Simulation summary

r²SCAN predicts that SrPd2InSi [P4/nmm] has a C11 of 126 GPa, a C12 of 58.1 GPa, a C13 of 82.3 GPa, a C33 of 121 GPa, a C44 of 37.0 GPa and a C66 of 26.4 GPa.
r²SCAN gives V2RuGa [Immm] (remark: metallic, and in good metals electrons carry most of the heat) a ratio of bulk modulus to shear modulus of 1.98, a longitudinal sound velocity of 5.87 km/s, a shear-wave speed c_s of 3.22 km/s, an average sound speed v_avg of 3.59 km/s, a Debye temperature of 449 K and a minimum lattice contribution to the thermal conductivity of 1.2 W m⁻¹ K⁻¹.
r2SCAN+rVV10 gives CsAgCu2S2 [C2/m] an effective hole mass parallel to b of 0.39 mₑ, a hole effective mass m_h* at 6° from the (100) normal of 1.3 mₑ and a hole effective mass m_h* at 6° from [001] of 2.1 mₑ.
r²SCAN gives RbLi2H3 [I4/mmm] a hole effective mass in the ab plane of 0.38 mₑ and a m_h* (∥ c) of 4.2 mₑ.